Q: What does DFT-r2SCAN give for a neutral hydrogen vacancy (V_H) (site 2 of 3) in cesium octahydrotriborate (space group Cmcm) (cell size N_atoms = 72)?
A: The M_tot per cell is 1 Bohr magnetons and the largest single-site spin moment (m_max) is 0.102 Bohr magnetons.

Task: estimate the DFT-PBEsol result for Pb1 Se2 Sn1 (space group R-3m).
Answer: enthalpy of formation -0.5 eV per atom

Task: estimate the r2SCAN+SOC result for Ag1 Au4 (110) (space group C2/m) (10.3 Å thick film).
Answer: electron work function 4.9 eV

Q: What does DFT-PBEsol give for Se substituting for P (site 1 of 2) in Ga3PAsSb (space group P3m1) (1 in 8)?
A: The calculated electronic gap between occupied and empty levels is 0.000 eV.

Q: What does DFT-r2SCAN give for Ga2 Hf1 Ir4 Ti1 (space group Cmmm)?
A: The incompressibility is 244 GPa.

Q: What does DFT-HSE06 give for Au1 In1 Sr1 (100) (space group Pnma) (11.5 Å thick film)?
A: The density of states within about 0.2 eV of the Fermi energy is 0.529 states/eV per atom.

Task: estimate the DFT-PBEsol result for Cr1 Ni3 Pt1 (space group C2/m).
Answer: enthalpy of formation -0.1 eV per atom

Q: What does DFT-PBEsol give for a neutral Ca vacancy (next to 9 Ca and 3 Mg) in Ca5Mg (space group P-62m) (36-atom cell, Mg-rich)?
A: The E_form is 0.9 eV.